{"compound": "B27 FeB", "method": "r²SCAN", "density [g/cm³]": 6.81, "energy above competing phases [meV/atom]": 20, "states at Fermi level [per eV per atom]": 0.42, "observed": "density 6.73 g/cm³ (orthorhombic)"}
{"compound": "tetragonal TiOF", "space_group": "P4/mmm", "method": "r2SCAN+D4", "density [g/cm³]": 4.31, "energy above competing phases [meV/atom]": 3, "states at Fermi level [per eV per atom]": 0.38, "observed": "TiOF (rutile, P42/mnm): density 4.22 g/cm³ (X-ray density, X-ray cell)"}
{"compound": "monoclinic Sr₂CoWO₆", "space_group": "C2/m", "method": "r2SCAN+U", "density [g/cm³]": 6.83, "energy above competing phases [meV/atom]": -37}
{"compound": "tetragonal NbSiSb", "space_group": "P4/nmm", "method": "r²SCAN", "density [g/cm³]": 7.34, "energy above competing phases [meV/atom]": -26, "cohesive energy [eV/atom]": 4.99, "states at Fermi level [per eV per atom]": 0.16}
{"compound": "rhombohedral SiAs₂Te₄", "space_group": "R3̄m", "method": "HSE06+D3", "density [g/cm³]": 6.48, "energy above competing phases [meV/atom]": 86}
{"compound": "tetragonal Sr₂Sc₂Sn₂O", "space_group": "I4/mmm", "method": "HSE", "density [g/cm³]": 4.88, "energy above competing phases [meV/atom]": -18}
{"compound": "hexagonal GdCo₃ZnB", "space_group": "P6/mmm", "method": "r²SCAN", "density [g/cm³]": 8.83, "energy above competing phases [meV/atom]": 32, "cohesive energy [eV/atom]": 4.58, "states at Fermi level [per eV per atom]": 0.59}
{"compound": "Li3MgAu2", "space_group": "C2/m", "method": "r²SCAN", "density [g/cm³]": 7.50, "energy above competing phases [meV/atom]": 26, "cohesive energy [eV/atom]": 2.67, "states at Fermi level [per eV per atom]": 0.31}
{"compound": "tetragonal K₄OBr₂", "space_group": "I4/mmm", "method": "r²SCAN", "density [g/cm³]": 2.53, "energy above competing phases [meV/atom]": -1, "cohesive energy [eV/atom]": 2.92}
{"compound": "rhombohedral Ba₃LaO₄", "space_group": "R3̄m", "method": "r2SCAN+rVV10", "density [g/cm³]": 6.48, "energy above competing phases [meV/atom]": 25, "cohesive energy [eV/atom]": 5.71, "states at Fermi level [per eV per atom]": 0.23}
{"compound": "trigonal BaCoTeO₆", "space_group": "P312", "method": "r²SCAN", "density [g/cm³]": 5.39, "energy above competing phases [meV/atom]": -28, "cohesive energy [eV/atom]": 4.58}
{"compound": "hexagonal YHf₃N₄", "space_group": "P6₃/mmc", "method": "r²SCAN", "density [g/cm³]": 11.55, "energy above competing phases [meV/atom]": 39, "cohesive energy [eV/atom]": 7.20, "states at Fermi level [per eV per atom]": 0.28}
{"compound": "triclinic CuZn₃InS₅", "space_group": "P1", "method": "r²SCAN", "density [g/cm³]": 4.39, "energy above competing phases [meV/atom]": 11, "cohesive energy [eV/atom]": 3.38}
{"compound": "tetragonal CuGa₅Se₈", "space_group": "P4̄2m", "method": "r²SCAN", "density [g/cm³]": 5.18, "energy above competing phases [meV/atom]": 2, "cohesive energy [eV/atom]": 3.40}
{"compound": "orthorhombic PrSmS₃", "space_group": "Pnma", "method": "r2SCAN+rVV10", "density [g/cm³]": 5.49, "energy above competing phases [meV/atom]": -10}
{"compound": "Y4Al4O11", "space_group": "P1", "method": "r²SCAN", "density [g/cm³]": 5.23, "energy above competing phases [meV/atom]": 82, "cohesive energy [eV/atom]": 6.72}